Simulation summary

| formula | space group | case | measured | method | remark | result |
|---|---|---|---|---|---|---|
| RhSn2 | Fm-3m, #225 | - | RhSn2 (C16, I4/mcm): band gap = 0 eV (a metal, no gap) | rSCAN | - | calculated band gap 0.00 eV |
| MgBe5S2Te4 | P3m1, #156 | - | - | DFT-PBEsol | - | bulk elastic modulus 61 GPa |
| ordered GeS1.5Se0.5 | Cm, #8 | - | - | HSE06+D3(BJ) | - | enthalpy of formation -0.41 eV atom⁻¹ |
| YSbO4 | Cmmm, #65 | - | - | DFT-PBEsol | - | enthalpy of formation -2.43 eV atom⁻¹ |
| SrLiAs | P-6m2, #187 | - | - | PET-OMat-S (machine-learned potential) | - | bulk elastic modulus 36 GPa |
| ordered Mg0.5Zn0.5S0.75Te0.25 | Amm2, #38 | at 2 GPa | - | hybrid DFT (HSE06) | - | V/N 22.8 Å³ per atom |
| CaSiN2 (calcium silicon nitride) | I-42d, #122 | - | - | DFT-PBEsol | - | bulk elastic modulus 143 GPa |
| PtAlF6 | C2/m, #12 | in the PtInF6 lattice | - | rVV10 | doubtful: the average over energy may be far from the value at the Fermi level itself, and can even change the other way | mean density of states in a window of roughly ±0.2 eV centred on EF 0.690 states/eV per atom |
| ZrTiC | P-62m, #189 | - | - | DFT (r2SCAN) | - | enthalpy of formation -0.42 eV atom⁻¹ |
| Nb5VN3 | Cm, #8 | - | - | r2SCAN+rVV10 | doubtful: it includes the strain energy of another functional's geometry | enthalpy of mixing ΔH_mix from the P-31m end members Nb2N and V2N 34.39 meV per atom |
| ordered Sn0.5Si0.125Ge0.375 | Cm, #8 | uniaxial [001] strain of +0.5% | - | r2SCAN+rVV10 | - | calculated band gap 0.00 eV |
| BaPdCuGa | R3m | +3% biaxial strain in the (0001) plane | - | r2SCAN+SOC | - | V/N 24.4 Å³ per atom |